First-principles data

* Au2PdAg (space group F-43m): DFT-PBEsol (remark: doubtful: the cell is unstable against strain in DFT) stiffness matrix element C11 143.0 GPa, stiffness matrix element C12 173.4 GPa, stiffness matrix element C44 91.59 GPa
* Ca1 Cd1 O2 (space group P4/mmm, #123): CHGNet 0.3.0 (machine-learned potential) stiffness matrix element C11 252.5 GPa, stiffness matrix element C12 167.3 GPa, stiffness matrix element C13 14.35 GPa, stiffness matrix element C33 132.2 GPa, stiffness matrix element C44 -4.40 GPa
* As1 Br1 Hg2 (space group P3m1, #156): MACE-MPA-0 (machine-learned potential) stiffness matrix element C11 46.23 GPa, stiffness matrix element C12 31.74 GPa, stiffness matrix element C13 14.88 GPa, stiffness matrix element C33 37.23 GPa, stiffness matrix element C44 -1.69 GPa
* Ge1 O2 Zn1 (space group P4mm, #99): DFT (LDA) (remark: doubtful: the cell is unstable against strain in DFT) stiffness matrix element C11 67.76 GPa, stiffness matrix element C12 103.4 GPa, stiffness matrix element C13 14.72 GPa, stiffness matrix element C33 23.61 GPa, stiffness matrix element C44 -11.41 GPa
* PbZnSeTe (space group P3m1): PET-MAD-S 1.6 (machine-learned potential) stiffness matrix element C11 51.07 GPa, stiffness matrix element C12 23.16 GPa, stiffness matrix element C13 22.16 GPa, stiffness matrix element C33 45.42 GPa, stiffness matrix element C44 -2.71 GPa
* LiFeC2O6 (space group R32): PET-OMat-S (machine-learned potential) stiffness matrix element C11 129.5 GPa, stiffness matrix element C12 47.13 GPa, stiffness matrix element C13 17.91 GPa, stiffness matrix element C33 121.4 GPa, stiffness matrix element C44 -3.97 GPa
* Bi3 N1 Zn1 (space group Pm-3m, #221): PET-OMat-S (machine-learned potential) stiffness matrix element C11 126.3 GPa, stiffness matrix element C12 34.09 GPa, stiffness matrix element C44 -12.16 GPa
* rock salt lutetium monotelluride (space group Fm-3m, #225): PET-OMAD-S (machine-learned potential) stiffness matrix element C11 147.5 GPa, stiffness matrix element C12 26.30 GPa, stiffness matrix element C44 -17.07 GPa
* SrTiO3 (space group R3m), on the lattice of BaTiO3: DFT-PBEsol stiffness matrix element C11 209.3 GPa, stiffness matrix element C12 54.48 GPa, stiffness matrix element C13 19.37 GPa, stiffness matrix element C33 158.0 GPa, stiffness matrix element C44 9.12 GPa
* As1 Au2 Mn2 Sb1 (space group P4mm, #99): PET-OMat-S (machine-learned potential) stiffness matrix element C11 102.7 GPa, stiffness matrix element C12 110.2 GPa, stiffness matrix element C13 62.25 GPa, stiffness matrix element C33 120.8 GPa, stiffness matrix element C44 8.08 GPa
* fluorite hafnium(II) hydride: PET-MAD-S 1.6 (machine-learned potential) (remark: doubtful: the cell is unstable against strain in DFT) stiffness matrix element C11 111.3 GPa, stiffness matrix element C12 122.5 GPa, stiffness matrix element C44 48.35 GPa
* rock salt vanadium(II) oxide: WC (remark: doubtful: the cell is unstable against strain in DFT) stiffness matrix element C11 514.0 GPa, stiffness matrix element C12 153.7 GPa, stiffness matrix element C44 -73.87 GPa
* Ag1 Co1 Cr1 Fe1 (space group F-43m, #216): PET-OMat-S (machine-learned potential) stiffness matrix element C11 137.5 GPa, stiffness matrix element C12 165.0 GPa, stiffness matrix element C44 30.31 GPa
* Ba2 S6 Si1 V1 (space group P-3m1, #164): PET-OMat-S (machine-learned potential) stiffness matrix element C11 80.72 GPa, stiffness matrix element C12 30.04 GPa, stiffness matrix element C13 14.52 GPa, stiffness matrix element C33 95.46 GPa, stiffness matrix element C44 -6.58 GPa
* Au1 Ni1 Pt1 Zn1 (space group F-43m, #216): PET-OMat-S (machine-learned potential) stiffness matrix element C11 140.7 GPa, stiffness matrix element C12 176.4 GPa, stiffness matrix element C44 87.23 GPa
* fcc niobium metal: DFT-PBEsol (remark: doubtful: the cell is unstable against strain in DFT) stiffness matrix element C11 -25.38 GPa, stiffness matrix element C12 276.7 GPa, stiffness matrix element C44 -66.77 GPa